Crystal & Symmetry & System & Theory & Result \\
\hline
MoAl12 & Im-3 & (111) surface & r2SCAN & surface energy σ 1.30 J/m^2 \\
Ge3 La3 Sc1 & C2/c & - & r2SCAN & net magnetic moment μ 0.00 μB/atom \\
HfTi3 & R-3m & - & r2SCAN & net magnetic moment μ 0.00 μB/atom \\
Bi6 Fe1 Nb3 O18 & P1 & - & HSE06 & calculated minimum direct band gap 3.72 eV; mass per unit volume 8.06 g/cm3; signed distance to the hull of all other phases (positive above) 5 meV per atom \\
Bi4Te5Se & P2/m & - & rev-vdW-DF2 & V/N 33.9 A^3/atom \\
Ru1 Sc1 Sn2 & Cmcm & - & r2SCAN & mass per unit volume 6.70 g/cm3; signed distance to the hull of all other phases (positive above) 32 meV per atom; energy of cohesion 4.67 eV/atom; N(E$_{F}$) 0.20 per eV per atom \\
Al3 Cu1 O5 & Pmn2$_{1}$ & - & r2SCAN & net magnetic moment μ 0.00 μB/atom \\
F5 Fe1 Mn1 & C2/c & element: Mn & r²SCAN+U+V & average linear-response Hubbard U (r2SCAN) 5.95 eV; average metal–ligand intersite Hubbard V from linear response (r2SCAN) 1.11 eV \\
F5 Li1 Na4 & P3m1 & - & r²SCAN+U & ΔE$_{f}$ -2.95 eV/atom \\
Nb3 O6 Y1 & P-62m & - & r2SCAN & ΔE$_{f}$ -2.99 eV/atom \\
Cu2 O4 Sr3 & Cmcm & - & PET-OMat, harmonic, on a structure that the potential relaxed and DFT didn't & frequency of the softest zone-centre optic mode with a machine-learning interatomic potential (negative when imaginary) 22 1/cm; maximum phonon frequency at Γ from a machine-learned interatomic potential (no NAC) 625 1/cm; MLIP-predicted frequency of the softest cell-doubling mode (negative for an unstable mode) 12 1/cm; most negative phonon frequency (MLIP, 0 if no imaginary modes) 0 1/cm; maximum phonon frequency (machine-learning potential) 625 1/cm; first moment of the normalised phonon DOS from a machine-learned potential 222 1/cm \\
TiRu3B2 & Pmc21 & - & r2SCAN & mass per unit volume 9.18 g/cm3; signed distance to the hull of all other phases (positive above) 69 meV per atom; energy of cohesion 6.48 eV/atom; N(E$_{F}$) 0.60 per eV per atom \\